1. GaAlTeS [P3m1], -0.8% biaxial strain in the (0001) plane: r2SCAN+D3(BJ) out-of-plane strain normal to (0001) 0.570 %
2. ordered Mg0.5Hg0.5Te [P3m1]: DFT-PBEsol bulk modulus 39 GPa